Computed values

face-centered cubic Rh, +2.4% strain along [111], no Poisson relaxation by DFT-r2SCAN -> ⟨d_NN⟩ 2.687 Å, smallest first-neighbour distance of rhodium 2.687 Å, largest Rh–ligand distance in the first coordination shell 2.730 Å
Ca2GdIn9 [No. 139] by DFT-PBEsol -> net magnetization 0.59 Bohr magnetons per atom
Pt3Se2 [No. 155] by DFT-PBEsol (remark: without LO-TO splitting) -> maximum zone-center phonon frequency (no LO-TO splitting) 209 cm⁻¹
Cs2LiCrH6 [No. 164], ↑↓↑↓ spin stacking of (10-11) planes by revTPSS -> theoretical energy gap 2.89 eV
Ti3Bi2Sb [No. 63] by DFT-PBEsol -> formation energy -0.33 eV per atom
LaSH [No. 187], at 6 GPa by DFT-PBEsol -> theoretical energy gap 1.77 eV
ZnMn2CrO6 [No. 146] by TM -> net magnetization 0.40 Bohr magnetons per atom
NiOF3 [No. 12], -1.6% uniaxial strain parallel to [010] by r2SCAN+rVV10 (remark: doubtful) -> net magnetization 0.40 Bohr magnetons per atom
In3Ag2Co2Sb3 [P3m1] by DFT-r2SCAN -> average volume per atom 21.3 A^3/atom
Co4NiVS8 [R3m] by DFT-r2SCAN -> average volume per atom 15.0 A^3/atom
NbMnGa [No. 107] by DFT-r2SCAN (remark: doubtful: it relaxed to a cell whose proportions differ from the given one's by over 8%) -> near-Fermi-level density of states (DOS, window half-width ≈ 0.2 eV) 0.604 states/eV per atom, ⟨v_F⟩ 2.626 10⁵ m/s, spin polarisation near the Fermi level -4.47 %, maximum local spin moment 2.966 μ_B
NaTaI6 [No. 12], +2% isotropic strain within the (010) plane by r2SCAN+D3(BJ) -> average volume per atom 40.1 A^3/atom
ScBi2FeO6 [No. 148] by MACE-MPA-0 (machine-learned potential) -> K_0 97 GPa
Mn2SnGe [I4mm] by HISS (remark: doubtful: the run may have ended in a false, metastable or unconverged electronic or spin state) -> near-Fermi-level density of states (DOS, window half-width ≈ 0.2 eV) 0.252 states/eV per atom, ⟨v_F⟩ 3.218 10⁵ m/s
MgHf4TiNi6 [No. 44], -0.5% isotropic strain within the (001) plane by CHGNet 0.3.0 (machine-learned potential) -> strain energy per atom 0.277 meV atom⁻¹, average in-plane stress (tensile positive) -0.552 GPa
ordered Ga0.5Al0.5As0.25Sb0.75 [No. 5] by DFT-r2SCAN -> average volume per atom 27.5 A^3/atom
Nb5Mo3 [No. 123] by DFT-PBEsol -> average volume per atom 16.6 A^3/atom
Ta6MoW4Co [No. 44] by DFT-r2SCAN -> near-Fermi-level density of states (DOS, window half-width ≈ 0.4 eV) 0.606 states/eV per atom
VNO2F6 [No. 65] by DD-r2SCANH -> theoretical energy gap 7.82 eV
Mn4SSe2Te [Pmm2], at 2 GPa by DFT (LDA) -> near-Fermi-level density of states (DOS, window half-width ≈ 0.2 eV) 0.546 states/eV per atom, spin polarisation near the Fermi level -64.94 %, maximum local spin moment 4.541 μ_B
α-CF4 [C2/c], at 1 GPa by r2SCAN+D4 (remark: doubtful) -> m_h* (harmonic average over directions) 6.956 m_0
α-PbO, applied [100]–[001] shear of +4.5% by vdW-DF-cx -> m_h* (harmonic average over directions) 3.778 m_0, strain energy per atom 2.230 meV atom⁻¹, shear component of the stress tensor 0.759 GPa
AlAgMo2O8 [No. 164] by DFT-HSE06 -> theoretical smallest valence-to-conduction band gap at the same k-point 5.000 eV
Ba4Zn2PNAs2 [Pm], -1.5% biaxial strain in the (001) plane, other dimensions held by BLYP+D3(BJ) (remark: doubtful) -> electron band mass 0.71 m_0
CTe2 [No. 62] by DFT (LDA) -> theoretical energy gap 0.99 eV
CrCo3 [No. 139], +1% isotropic strain within the (001) plane by DFT-PBEsol (remark: doubtful) -> near-Fermi-level density of states (DOS, window half-width ≈ 0.2 eV) 1.237 states/eV per atom, ⟨v_F⟩ 2.447 10⁵ m/s, spin polarisation near the Fermi level -25.97 %, maximum local spin moment 1.011 μ_B, strain energy per atom 2.318 meV atom⁻¹, average in-plane stress (tensile positive) 3.590 GPa
Gd2B3C2 [No. 65], +1.5% uniaxial strain parallel to [001] by r2SCAN-L -> near-Fermi-level density of states (DOS, window half-width ≈ 0.2 eV) 0.302 states/eV per atom, spin polarisation near the Fermi level -0.24 %, maximum local spin moment 6.782 μ_B
WMoIrRh [No. 47] by rev-vdW-DF2 -> shear sound speed (polycrystalline) 3.284 km/s, elastic-constant Debye temperature T_D 443.9 K
PuRuB4 [Cmmm], +3% uniaxial strain along [010] by PBEsol+SOC (remark: not the ground state) -> near-Fermi-level density of states (DOS, window half-width ≈ 0.4 eV) 0.848 states/eV per atom, maximum local spin moment 3.959 μ_B, magnitude of the largest atomic orbital magnetic moment 2.085 μ_B
MnSe [No. 164], +1% isotropic strain within the (0001) plane by r2SCAN+rVV10 -> net magnetization 0.00 Bohr magnetons per atom
Mn2Pd4InAs [R-3m] by DFT-HSE06 -> net magnetization 1.17 Bohr magnetons per atom
CdRuNi2C [No. 123] by DFT-PBEsol -> frequency of the lowest Γ-point optical mode (negative values denote imaginary frequencies) 102.2 cm⁻¹